Calculations on rhenium diffusion by exchange with a vacancy in Ti2CN in I41/amd, #141 (ordered-alloy cell, substitutional defect at Ti as a complex with a Ti monovacancy) with optB86b-vdW on r2SCAN geometries (remark: the same calculation in r2SCAN missed its lab check) yield an E_a for diffusion at constant c_v of 3.97 eV.
With RPBE//rev-vdW-DF2, we obtain for the reaction AlH2(N(CH3)2)* → AlH2* + N(CH3)2* on Al-terminated D023-ZrAl3(110) an activation energy from the adsorbed reactant of 0.70 eV and an apparent activation energy relative to the gas-phase reactant of -0.95 eV.
With DFT (r2SCAN), we obtain for scandium substituting for silicon neighboring a carbon vacancy in 4H-silicon carbide (hk configuration, C(h) and Si(k) sites, total magnetic moment 1 μ_B for q = 0 and 0 μ_B for q = -1) (remark: the spin is unsure; such values missed their lab check) a 0 K emission peak width (FWHM) for capture of a CBM electron by the 0 charge state of 0.35 eV and a PL FWHM (0 K, hole capture, initial charge -1) of 0.38 eV.
With r2SCAN ΔSCF, we obtain for a Zn atom (neighbours O at 1.86, 1.95, 1.96 and 2.25 Å; nearest metal Ga at 2.75 Å) in amorphous In-Ga-Zn oxide (In:Ga:Zn = 1:3:6) (defect-free, quenched sample 8) (remark: not checked against measurements; a learned potential made the glass) a XPS chemical shift ΔE_b of the Zn 2p level relative to its mean in the defect-free film of -0.23 eV.
Calculations on Cl trapped at a vacancy of Pt in platinum dialuminide in Fm-3m, #225 (Cl at a site neighboring 8 Al) with RPBE on rescaled r2SCAN geometries (remark: not checked against measurements; the lowest interstitial has a host atom off its site, which may take a high barrier to reach; in the undisturbed crystal it would dissolve less, bind to vacancies much more strongly and perhaps move faster) yield a ZPE-uncorrected E_bind(Cl_i–vacancy) with attraction taken as positive of 2.07 eV and a zero-point-corrected vacancy binding energy E_bind of interstitial Cl (ZPE from r2SCAN, positive when binding is favorable) of 2.08 eV.
With HSE06 on r2SCAN+rVV10 geometries, we obtain for polar orthorhombic (Pca21) ZrO2 ((011) film at -2% biaxial strain, lowest unconstrained path found for polarization reversal in 32 formula units) (remark: not checked against measurements; the path passes a structure below both polar states) a ferroelectric switching barrier of 24.1 meV per formula unit.
Calculations on the reaction Ir(CH2CHCHCH2)(Cp)* → Ir(CH2CHCHCH2)* + (Cp)* on Ir(211) precovered with 7.7 CO per nm² (supercell area of 1.82 nm²) with harmonic transition-state theory on rev-vdW-DF2 (remark: this method missed its lab check on clean surfaces' barriers; the barrier may be too high, as the path starts above the reactants' lowest state; DFT didn't follow the whole path; may be too fast, as any rise to the separated fragments isn't counted) yield a log10 of the forward rate constant in s⁻¹ at 200 °C of -8.3, a log10 of the forward rate constant in s⁻¹ at 300 °C of -4.7, a log10 of the forward rate constant in s⁻¹ at 400 °C of -2.1 and a log₁₀ of the reaction probability per gas-surface collision at 300 °C, without blocking by the layer of -0.1.
With RPBE, we obtain for P at the Σ27 (115)[1-10] symmetric tilt grain boundary of fcc Cu (1.0 at/nm² of solute) (remark: the same calculation in r2SCAN missed its lab check; may depend on the cell's size) an energy change on moving the solute from its most stable bulk Cu site to the most stable segregation site (negative if bound) of -0.23 eV.
With HSE06+rVV10 on r2SCAN+rVV10 geometries, we obtain for single Nb atom on freestanding pristine monolayer 1T-PtS2 (remark: not checked against measurements; a trap on the path costs more to leave) a barrier to cross the sheet from its landing position of 1.99 eV.
With r2SCAN on r2SCAN+rVV10 geometries, we obtain for a surface O atom (bonded to H and 2 Hf, and to Zr of the adsorbate; 1.1 Å below the adsorbate-free surface's top heavy atom) beside the adsorbed product of the step O-H* + Zr(NMe2)4 → O-Zr(NMe2)3* + HNMe2 on amorphous HfO2 with 6.7 OH per nm² (coverage 0.84 per nm²) (remark: one small patch, and a learned potential made the glass; the product may have lower forms) an O Bader charge (ground state) of -1.36 e and a Bader charge of O with the core hole (hole charge included) of -0.84 e.
Calculations on SiH3SiHSiH3 adsorbed on Si-terminated MnP-type RhSi(011) (axes b < a < c) precovered with 4.4 PF3 per nm² (supercell area of 1.58 nm²) with rev-vdW-DF2 (remark: an adsorbed state may be short-lived) yield a q_Bader(ads) of 0.10 e, a change in surface work function after adsorption of -0.17 eV and a maximum harmonic vibrational wavenumber of the adsorbate of 2194 cm⁻¹.
Calculations on gaseous ZnMe (name: methylzinc) with binary-encounter-Bethe (BEB) theory on G0W0 levels//ωB97X-D3(BJ) (remark: not checked against measurements) yield a total electron ionization cross section at 50 eV of 6.61 Å², a total electron ionization cross section at 70 eV of 6.91 Å², a total electron ionization cross section at 100 eV of 6.76 Å², a total electron ionization cross section at 200 eV of 5.64 Å², a total electron ionization cross section at 500 eV of 3.64 Å² and a total electron ionization cross section at 1000 eV of 2.34 Å².
Calculations on an ordered monolayer of the alcohol C18H38O (R-OH → RO* + H*, R = octadecyl, H* on a surface anion) on wurtzite ZnO, clean (10-10) surface with BEEF-vdW on rev-vdW-DF2 geometries (remark: not checked against measurements; a small difference, which magnifies errors; at one density or more, protons moved, so the layer isn't quite the equation's product) yield an energy change per molecule added on taking the packing density from 2.98 to 3.98 per nm² (negative if energy is released) of -2.4 eV and an energy change per molecule added on taking the packing density from 3.98 to 4.47 per nm² (negative if energy is released) of -1.8 eV.
With r2SCAN on r2SCAN+rVV10 geometries, we obtain for S-site-doped 2H-WS2 (P63/mmc) with an atomic ratio C/(S + C) of 2.08% (7.7×10²⁰ cm⁻³) (bulk layered material, ordered neutral dopants, lattice constants fixed at pristine r2SCAN+rVV10 values, SOC neglected) (remark: not checked against measurements; one dopant per cell can't show mixed charge states) a number of free charge carriers in the host bands per impurity atom of 0.00.
With HISS, we obtain for oxygen interstitial close to the amorphous HfO2/amorphous SiO2 interface (amorphous HfO2 layer, 3.4 Å away from interface 2, bonded to 2 oxygen when the charge is +2 and to 4 hafnium when it is -2) (remark: one site in one model; a metastable level in HSE06; the same calculation in HSE06 missed its lab check) a thermodynamic transition level ε(0/-1) relative to the valence band maximum of amorphous HfO2 of 3.26 eV.
With hybrid DFT (HSE06), we obtain for an N vacancy with added OH near the interface of Al2O3 on GaN(0001) (1.5 Å into the GaN from interface 1, the Ga face, (0001), of GaN against Al2O3) (remark: one site in one model; the defect moves or rebonds away from this site; includes a wider rearrangement of the stack; a lower state of another sort isn't counted; the passivant doesn't stay bonded at the defect; not checked against measurements) an E_b(OH) relative to the isolated OH radical, E_b > 0 if bound, E_F = E_V of GaN of 2.00 eV.
Calculations on 2H-WSe2 (P63/mmc) with V on 12.5% of the W sites (2.0×10²¹ cm⁻³) (bulk layered crystal, periodic array of neutral dopants, at the undoped r2SCAN+rVV10 lattice, no spin-orbit coupling) with r2SCAN on r2SCAN+rVV10 geometries (remark: the same calculation in HSE06 missed its lab check) yield a calculated dopant-induced band-gap change ΔE_g between host-derived band edges of -0.127 eV.
With DFT (r2SCAN), we obtain for B at the coincidence interface of Cu(111) with Ta-terminated rock-salt TaN(111) (one solute atom per 0.72 nm², matched at 13:9 surface cells, rotated by 13.9°, TaN strained by -2.3% and -2.3%) (remark: this method missed its lab check; an idealized interface, with no sites tried inside the TaN; the partner has distorted; the conductor would break within itself first) a solute-induced change in the work of separation per solute atom in the Rice-Wang model, solute on the Cu side after fracture (negative = embrittling) of 1.47 eV and a work of separation with solute minus that without, per area (solute on the Cu side of the fracture) of 0.33 J m-2.
With rev-vdW-DF2, we obtain for the band of the O-H stretch of OH bonded to Hf and Si (one mode per cell) at the reacting site before the step Hf-O-H* + InMe3 → Hf-O-InMe2* + CH4 (earlier: HfCl4 binds at O-H and loses Cl as HCl, then H2O replaces the grafted group's Cl with OH, releasing HCl (three times)) on (101) surface of α-cristobalite SiO2 with 4.9 Q³ silanols/nm² (1.6 nm² surface cell) (remark: not checked against measurements) an absolute IR intensity A per cell (E-field perpendicular to the surface) of 14 km/mol.
With r2SCAN ΔSCF, we obtain for scandium substituting for gallium neighboring silicon substituting for gallium in wurtzite gallium nitride in P63mc, #186 (charge +1, atom: Sc with 4 N at 2.04 to 2.12 Å, part of the defect) (remark: such values missed their lab check, which had only other elements) a Sc 2p binding energy minus that of scandium substituting for gallium in charge state 0 of 0.56 eV, an initial-state Sc 2p binding-energy shift with respect to the Sc_Ga defect with charge 0 of 0.58 eV and a final-state relaxation contribution to the Sc 2p BE shift (reference: Sc on the Ga sublattice at charge 0) of -0.02 eV.
With r2SCAN on r2SCAN+rVV10 geometries, we obtain for a surface Al atom (bonded to 3 N, and to C of the adsorbate; 1.7 Å below the adsorbate-free surface's top heavy atom; Al-N 1.88 Å, Al-adsorbate C 2.13 Å) beside intact adsorbed GaMe3 on AlN(0001), with three F for every four top Al atoms (coverage 1.00 per nm²) (remark: the slab has an unscreened polarization field; at best metastable, as a reacted form is lower; a bond of the surface opens) an Al Bader charge (ground state) of 2.40 e and a Bader charge of Al with the core hole (hole charge included) of 2.63 e.
With PBEsol ΔSCF on r2SCAN geometries, we obtain for hafnium substituting for aluminum neighboring nitrogen substituting for oxygen in corundum (alumina) (charge 0, atom: Al with 1 N at 1.84 Å and 5 O at 1.87 to 2.01 Å, 1.8 Å from the defect) (remark: such values missed their lab check, which had only other elements) an E_B(Al 2p) − E_B(Al 2p, perfect crystal) of -0.58 eV.
Calculations on gaseous SiMe(NH2)3 (name: triamino(methyl)silane) with binary-encounter-Bethe (BEB) theory on G0W0 levels//ωB97X-D3(BJ) (remark: not checked against measurements) yield a total electron ionization cross section at 10 eV of 0.125 Å², a total electron ionization cross section at 12 eV of 0.810 Å², a total electron ionization cross section at 15 eV of 2.35 Å², a total electron ionization cross section at 20 eV of 5.61 Å², a total electron ionization cross section at 30 eV of 10.3 Å² and a total electron ionization cross section at 50 eV of 14.2 Å².
Calculations on the product complex of the gas-phase protolysis Ru(Me-amd)2(CO)2 + (CH3)2NNH2 → Ru(CH3N(CH3)NH)(Me-amd)(CO)2 + HMe-amd (singlet; HMe-amd: N,N'-dimethylacetamidine, Me-amd: N,N'-dimethylacetamidinate) with ωB97X-D3(BJ) yield an entropy relative to the separated reactants at 298 K and 1 bar of -211.3 J/(mol K) and a q_Hirshfeld (first reactant fragment) of 0.12 e.